Calculated properties

According to r2SCAN+rVV10, Au2Bi2KNa3 (space group Pm) has a magnitude of the Au quadrupole coupling constant of 480 MHz and a highest pure quadrupole resonance frequency of gold of 254 MHz.

At the DFT-r2SCAN level, Ti12Nb6Ir (space group R-3) shows a magnitude of the Ir quadrupole coupling constant of 63.1 MHz and a highest pure quadrupole resonance frequency of iridium of 31.6 MHz.

According to DFT-r2SCAN, Ir4Nb4Ru5 (space group I4/m) has a magnitude of the Ir quadrupole coupling constant of 26.3 MHz and a highest pure quadrupole resonance frequency of iridium of 13.6 MHz.

According to DFT-r2SCAN, AuGe2IrLa (space group P4/nmm) has a magnitude of the Ir quadrupole coupling constant of 30.9 MHz, a highest pure quadrupole resonance frequency of iridium of 15.4 MHz, a zz component of the Au electric-field-gradient tensor in its principal axis system of -5.54 ×10²¹ V/m², a quadrupole asymmetry parameter for gold of 0.00, a magnitude of the Au quadrupole coupling constant of 73.2 MHz and a highest pure quadrupole resonance frequency of gold of 36.6 MHz.

At the DFT-r2SCAN level, AuNbPd6 (space group P4/mmm) shows a magnitude of the Au quadrupole coupling constant of 54.1 MHz and a highest pure quadrupole resonance frequency of gold of 27.1 MHz.

According to DFT-r2SCAN, IrPdSc2 (space group P4/mmm) has a magnitude of the Ir quadrupole coupling constant of 105 MHz, a highest pure quadrupole resonance frequency of iridium of 52.5 MHz, a zz component of the Pd electric-field-gradient tensor in its principal axis system of 0.35 ×10²¹ V/m², a magnitude of the Pd quadrupole coupling constant of 5.61 MHz and a highest pure quadrupole resonance frequency of palladium of 1.68 MHz.

At the DFT-r2SCAN level, AuCu8Ni2 (space group C2/m) shows a magnitude of the Au quadrupole coupling constant of 36.6 MHz and a highest pure quadrupole resonance frequency of gold of 20.6 MHz.

At the DFT-r2SCAN level, IrNiTa (space group C2/m) shows a magnitude of the Ir quadrupole coupling constant of 104 MHz and a highest pure quadrupole resonance frequency of iridium of 55.2 MHz.